DD-r2SCANH run on monoclinic Be₅O₅H in Cm finished: calculated electronic band gap = 10.05 eV
HSE06 run on monoclinic CsInSe₂ in C2/c finished: calculated electronic band gap = 2.71 eV; vs experiment: CsInSe2 (phase not stated): band gap = 2.81 eV
DD-r2SCANH with spin-orbit coupling run on triclinic Ca₇Ge₄Cl₂₈ in P-1 finished: calculated electronic band gap = 7.10 eV
HSE06 run on CoTa9O24 in P1 finished: calculated electronic band gap = 3.72 eV